Ag at the Σ9 (111)/(-1-15)[1-10] ATGB of fcc Cu, one Cu atom replaced by solute per 1.00 nm² of GB, 1.4 Å from the boundary plane
functional: DFT-r2SCAN
remark: this method missed its lab check
solute segregation energy, referenced to a substitutional site in bulk Cu (negative values favour segregation): -0.30 eV